First-principles data

At the LDA level, Hf substituting for Zr in Zr2MoB6 in P6/mmm (1 in 12) shows a density of states N(E) averaged over approximately E$_{F}$ ± 0.4 eV of 0.369 states/eV per atom.
According to vdW-DF-cx, Ni$_\text{Cu}$ (8-fold site) in Ag$_{5}$Cu$_{4}$ in I4/mmm (x_Ni = 6.25%) has a density of states N(E) averaged over approximately E$_{F}$ ± 0.4 eV of 0.328 states/eV per atom.
At the OFR2 level, Pd10Pb2BiSb in I4/mmm shows a density of states N(E) averaged over approximately E$_{F}$ ± 0.4 eV of 0.395 states/eV per atom.
According to r2SCAN, As$_\text{Ir}^{0}$ (site 1 of 3) in As$_{3}$CoIr$_{4}$La$_{2}$ in P$\bar{4}$m2 (30 atoms/cell) has a density of states N(E) averaged over approximately E$_{F}$ ± 0.4 eV of 0.419 states/eV per atom, an electron spin polarization in an energy window around E$_{F}$ of -14.94 %, a net magnetic moment of the simulation cell (spin only) of 7.543 μ_B and a max. atomic spin moment m$_{s}$ of 2.148 μ_B.
At the optB88-vdW level, In$_\text{Ge}$ in Ge$_{2}$Mn$_{6}$P in P$\bar{6}$2m (substitution level 1/6) shows a density of states N(E) averaged over approximately E$_{F}$ ± 0.4 eV of 0.883 states/eV per atom, an electron spin polarization in an energy window around E$_{F}$ of 39.94 %, a net magnetic moment of the simulation cell (spin only) of 26.48 μ_B and a max. atomic spin moment m$_{s}$ of 2.714 μ_B.
At the PBEsol level, Pt$_\text{Sn}^{0}$ in GePt$_{2}$Sn in Pmmn (32 atoms/cell) shows a density of states N(E) averaged over approximately E$_{F}$ ± 0.4 eV of 0.411 states/eV per atom.
According to HSE06, Pb$_\text{Ga}$ in GaLaRh in P4/nmm (substitution level 1/8) has a density of states N(E) averaged over approximately E$_{F}$ ± 0.4 eV of 0.553 states/eV per atom.
According to PBEsol, Pb$_\text{As}$ in AsLa$_{2}$Te in R$\bar{3}$m (x_Pb = 25%) has a density of states N(E) averaged over approximately E$_{F}$ ± 0.4 eV of 0.412 states/eV per atom.
According to SOGGA, V$_\text{Mo}^{0}$ (8-fold site) in Mo$_{3}$Ta$_{2}$ in I4/mmm (25 atoms/cell) has a density of states N(E) averaged over approximately E$_{F}$ ± 0.4 eV of 0.613 states/eV per atom.
According to optB88-vdW, Ti$_\text{Te}^{0}$ (site 4 of 5) in HfTe$_{10}$Ti$_{4}$ in P$\bar{3}$m1 (45 atoms/cell) has a density of states N(E) averaged over approximately E$_{F}$ ± 0.4 eV of 0.644 states/eV per atom.
At the r2SCAN level, V$_\text{Ti}^{0}$ (13-fold site) in HfNTi$_{3}$ in Pmn2$_{1}$ (30 atoms/cell) shows a density of states N(E) averaged over approximately E$_{F}$ ± 0.4 eV of 0.803 states/eV per atom.
According to OFR2, Si$_\text{Al}$ in Al$_{6}$PdSr$_{2}$Zn in R$\bar{3}$ (substitution level 1/24) has a density of states N(E) averaged over approximately E$_{F}$ ± 0.4 eV of 0.302 states/eV per atom.
According to HSE06, v$_\text{Mo}^{0}$ (next to 3 Mo and 11 V) in Mo$_{3}$V$_{13}$ in Amm2 (32 atoms/cell) has a density of states N(E) averaged over approximately E$_{F}$ ± 0.4 eV of 0.978 states/eV per atom.
According to PBEsol, HfMo$_{4}$Ti$_{3}$V$_{6}$ in Cm has a density of states N(E) averaged over approximately E$_{F}$ ± 0.4 eV of 1.354 states/eV per atom and an excess enthalpy over a mechanical mixture of R$\bar{3}$m Ti$_{2}$V$_{3}$Mo$_{2}$ and R$\bar{3}$m Hf$_{2}$V$_{3}$Mo$_{2}$ of 2.578 meV per atom.
At the PBEsol level, Cu substituting for Au (next to 11 Au, 1 Pt and 1 Sr) in SrPtAu11 in P-1 (1 in 22) shows a density of states N(E) averaged over approximately E$_{F}$ ± 0.4 eV of 0.292 states/eV per atom.
At the r²SCAN+rVV10 level, HgPb$_{2}$Sn$_{3}$Te$_{6}$ in P$\bar{1}$ shows a density of states N(E) averaged over approximately E$_{F}$ ± 0.4 eV of 0.302 states/eV per atom.
At the LDA level, Ga$_{4}$HfTiZr$_{4}$ in P4/m shows a density of states N(E) averaged over approximately E$_{F}$ ± 0.4 eV of 1.065 states/eV per atom, an electron spin polarization in an energy window around E$_{F}$ of -0.58 % and a max. atomic spin moment m$_{s}$ of 0.712 μ_B.
At the LDA level, BCaIr in C2/m shows a density of states N(E) averaged over approximately E$_{F}$ ± 0.4 eV of 0.292 states/eV per atom.
At the r²SCAN+SOC level, Ag substituting for Cu in Nb5Cu4Si4 in I4/m (1 in 12) shows a density of states N(E) averaged over approximately E$_{F}$ ± 0.4 eV of 0.319 states/eV per atom.
According to LDA, AsCuGeS in R3m has a density of states N(E) averaged over approximately E$_{F}$ ± 0.4 eV of 0.122 states/eV per atom.
According to PBEsol, N$_\text{i}^{0}$ in GaN$_{3}$Y$_{4}$ in P6$_{3}$/mmc (48 atoms/cell) has a density of states N(E) averaged over approximately E$_{F}$ ± 0.4 eV of 0.293 states/eV per atom.
At the optB88-vdW level, Cu$_\text{Rh}$ (next to 12 Rh) in Rh$_{7}$Y in Fm$\bar{3}$m (substitution level 1/28) shows a density of states N(E) averaged over approximately E$_{F}$ ± 0.4 eV of 1.058 states/eV per atom.
According to HSE06, CdHgS$_{2}$ in P4/mmm has a density of states N(E) averaged over approximately E$_{F}$ ± 0.4 eV of 0.152 states/eV per atom.
According to r2SCAN, Re$_\text{Mn}$ (next to 6 Mn, 6 V and 2 W) in Mn$_{4}$V$_{3}$W in Pmmm (substitution level 1/16) has a density of states N(E) averaged over approximately E$_{F}$ ± 0.4 eV of 0.599 states/eV per atom.
At the r²SCAN+SOC level, AgCu$_{2}$Pd$_{3}$ in P4/mmm shows a density of states N(E) averaged over approximately E$_{F}$ ± 0.4 eV of 0.932 states/eV per atom.
According to HSE06, Fe$_\text{Cr}$ in beta-Cr$_{2}$N (x_Fe = 16.7%) (remark: doubtful: the cell isn't fully relaxed) has a density of states N(E) averaged over approximately E$_{F}$ ± 0.4 eV of 0.285 states/eV per atom, an electron spin polarization in an energy window around E$_{F}$ of 30.28 %, a net magnetic moment of the simulation cell (spin only) of 17 μ_B and a max. atomic spin moment m$_{s}$ of 3.177 μ_B.
According to HISS, Co2AgCu2Al5 in Cm (remark: doubtful: the average over energy may be far from the value at the Fermi level itself, and can even change the other way) has a density of states N(E) averaged over approximately E$_{F}$ ± 0.4 eV of 0.217 states/eV per atom.
According to HSE06, V$_\text{Br}^{0}$ (4-fold site) in AgBr$_{3}$Rb in I4/m (30 atoms/cell) has a density of states N(E) averaged over approximately E$_{F}$ ± 0.4 eV of 0.228 states/eV per atom.
According to r2SCAN, V$_\text{Ti}^{0}$ (site 2 of 3) in Pt$_{3}$Ti$_{4}$ in R$\bar{3}$ (28 atoms/cell) has a density of states N(E) averaged over approximately E$_{F}$ ± 0.4 eV of 0.903 states/eV per atom.
At the r2SCAN level, V$_\text{Fe}^{0}$ in FePd$_{7}$ in Fm$\bar{3}$m (32 atoms/cell) shows a density of states N(E) averaged over approximately E$_{F}$ ± 0.4 eV of 1.021 states/eV per atom, an electron spin polarization in an energy window around E$_{F}$ of -44.77 %, a net magnetic moment of the simulation cell (spin only) of 21.88 μ_B and a max. atomic spin moment m$_{s}$ of 3.670 μ_B.
According to r2SCAN, a neutral Y-on-Pd antisite (13-fold site) in CaYPd8B2 in P-31m (36-atom cell) has a density of states N(E) averaged over approximately E$_{F}$ ± 0.4 eV of 0.344 states/eV per atom.
At the rMGGAC level, PtS$_{7}$TeV$_{3}$ in R3m shows a density of states N(E) averaged over approximately E$_{F}$ ± 0.4 eV of 0.495 states/eV per atom, an electron spin polarization in an energy window around E$_{F}$ of 51.09 % and a max. atomic spin moment m$_{s}$ of 1.468 μ_B.